First-principles data

With r²SCAN+rVV10, we obtain for the Mg2GeSe4 (116) surface in I-4 (remark: perhaps lowered by a distortion) a surface energy of 0.62 J/m2.